Computed values

Q: What does r²SCAN give for tetragonal intermetallic TbZrPt<sub>6</sub> in P4/mmm?
A: The density is 17.63 g/cm³, the E<sub>compound</sub> − E<sub>competing</sub> phases is -4 meV/atom and the DOS(E<sub>F</sub>) is 0.39 per eV per atom.

Task: estimate the optB86b-vdW result for Rb2PdCl3F in Amm2.
Answer: density 3.46 g/cm³ and E<sub>compound</sub> − E<sub>competing</sub> phases 4 meV/atom

Task: estimate the r²SCAN result for monoclinic Ag2 Cd1 S1 Si1 Te3 in Cm.
Answer: density 5.53 g/cm³, E<sub>compound</sub> − E<sub>competing</sub> phases 60 meV/atom and E<sub>coh</sub> 2.94 eV per atom

Task: estimate the r²SCAN result for orthorhombic intermetallic SrCaPb in Pnma.
Answer: density 5.19 g/cm³, E<sub>compound</sub> − E<sub>competing</sub> phases -33 meV/atom and E<sub>coh</sub> 2.99 eV per atom